| crystal | symmetry | case | method | remark | result |
|---|---|---|---|---|---|
| Pt3Sb2 | Ibam | - | DFT (r2SCAN) | - | a-axis length 6.538 Å; unit-cell edge length b 11.01 Å; lattice constant c 5.362 Å; crystallographic density Dx 14.26 g/cc; average distance from each atom to its closest neighbor 2.606 Å; minimum interatomic distance 2.590 Å |
| trigonal LaNiIn | P31m | Mg dopant on an In site, 1-in-9 replacement | DFT (r2SCAN) | - | a-axis length 7.587 Å; lattice constant c 4.032 Å; ⟨dNN⟩ (dopant site, 12-fold coordination) 3.169 Å; change in average atomic volume -0.048 % |
| Ag6GeSO8 | I41/amd | - | DFT (LDA) | doubtful: it includes the strain energy of another functional's geometry | formation energy -0.9 eV per atom |
| YRu2GeSi | I4mm | (100) surface, 4.2 Å film | optB88-vdW | - | N(E) within ~0.2 eV of EF 0.894 states/eV per atom |